Simulation summary

MACE-MPA-0 (machine-learned potential) gives MgNi2Si2 (I4/mmm) (remark: without LO-TO splitting) a top zone-centre optical mode of 433 1/cm.
MACE-MPA-0 (machine-learned potential) predicts that Cu4ZnAl (C2/m) (remark: without LO-TO splitting) has a top zone-centre optical mode of 289 1/cm.
EAM (force field) predicts that TiFe2Co5 (I4/mmm) (remark: without LO-TO splitting) has a top zone-centre optical mode of 324 1/cm.
MACE-MPA-0 (machine-learned potential) gives CaFePN (P4/nmm) (remark: without LO-TO splitting) a top zone-centre optical mode of 1009 1/cm.
PET-MAD-S 1.6 (machine-learned potential) gives TiNb2Cu (P4mm) (remark: without LO-TO splitting) a top zone-centre optical mode of 252 1/cm.
rVV10 gives Hf3TiS4Se4 (Cm) (remark: without LO-TO splitting) a top zone-centre optical mode of 317 1/cm.
DFT-PBEsol gives YScAg4 (Cmmm) (remark: without LO-TO splitting) a top zone-centre optical mode of 213 1/cm.
PET-OMAD-S (machine-learned potential) predicts that Y2IrSi2 (C2/m) (remark: without LO-TO splitting) has a top zone-centre optical mode of 371 1/cm.
DFT-PBEsol gives NbCo2Al3 (P4/mmm) (remark: without LO-TO splitting) a top zone-centre optical mode of 394 1/cm.
rVV10 predicts that Hf3S5Te (P31m) (remark: without LO-TO splitting) has a top zone-centre optical mode of 305 1/cm.
Stillinger-Weber (force field) predicts that ordered Cd0.25Hg0.75S0.5Te0.5 (R3m) (remark: without LO-TO splitting) has a top zone-centre optical mode of 328 1/cm.
DFT-PBEsol predicts that MgAg3Ga3 (R-3m) (remark: without LO-TO splitting) has a top zone-centre optical mode of 240 1/cm.
PET-MAD-S 1.6 (machine-learned potential) predicts that InSnSb (R3m) (remark: without LO-TO splitting) has a top zone-centre optical mode of 140 1/cm.
PET-MAD-S 1.6 (machine-learned potential) predicts that MgPb2SSe2 (Imm2) (remark: without LO-TO splitting) has a top zone-centre optical mode of 217 1/cm.
PET-OMAD-S (machine-learned potential) gives LaIrIn4 (Pmma) (remark: without LO-TO splitting) a top zone-centre optical mode of 226 1/cm.
SevenNet-l3i5 (machine-learned potential) predicts that MnIr4 (I4/m) (remark: not the ground state; without LO-TO splitting) has a top zone-centre optical mode of 222 1/cm.
DFT-PBEsol gives Y2NiN2 (I4/mmm) (remark: without LO-TO splitting) a top zone-centre optical mode of 630 1/cm.
DFT-PBEsol predicts that Y5P4Sb (R-3m) (remark: without LO-TO splitting) has a top zone-centre optical mode of 311 1/cm.
DFT-PBEsol predicts that Ca4Al2N (I4_1/amd) (remark: without LO-TO splitting) has a top zone-centre optical mode of 412 1/cm.
PET-OMat-S (machine-learned potential) gives Y2Au2Bi (P4/mbm) (remark: without LO-TO splitting) a top zone-centre optical mode of 148 1/cm.
SevenNet-l3i5+D3(BJ) (machine-learned potential) predicts that MgZrSe2 (P6_3/mmc) (remark: without LO-TO splitting) has a top zone-centre optical mode of 279 1/cm.
DFT-PBEsol gives BaMgO2 (P4/nmm) (remark: without LO-TO splitting) a top zone-centre optical mode of 546 1/cm.
EAM (force field) predicts that Cu5Al4 (I4/mmm) (remark: without LO-TO splitting) has a top zone-centre optical mode of 329 1/cm.
PET-MAD-S 1.6 (machine-learned potential) gives Ti6RuCu5 (Cmm2) (remark: without LO-TO splitting) a top zone-centre optical mode of 281 1/cm.
PET-MAD-S 1.6 (machine-learned potential) gives MgSc4Zr (P4/mmm) (remark: without LO-TO splitting) a top zone-centre optical mode of 239 1/cm.
DFT-PBEsol predicts that Cs2OsO2Cl4 (I4/mmm) (remark: without LO-TO splitting) has a top zone-centre optical mode of 930 1/cm.
DFT-PBEsol predicts that Mg2PbS3 (P-3m1) (remark: without LO-TO splitting) has a top zone-centre optical mode of 344 1/cm.
DFT-PBEsol predicts that Pt2NiCuAl6 (Cm) (remark: without LO-TO splitting) has a top zone-centre optical mode of 413 1/cm.
DFT-PBEsol predicts that V3N2 (R-3c) (remark: without LO-TO splitting) has a top zone-centre optical mode of 663 1/cm.
DFT-PBEsol predicts that CaBiS2Br (C2/m) (remark: without LO-TO splitting) has a top zone-centre optical mode of 293 1/cm.
PET-OMat-S (machine-learned potential) predicts that Mn2TiSe4 (Cm) (remark: without LO-TO splitting) has a top zone-centre optical mode of 266 1/cm.
MACE-MPA-0 (machine-learned potential) predicts that Ta3W2Mo (P4/mmm) (remark: without LO-TO splitting) has a top zone-centre optical mode of 215 1/cm.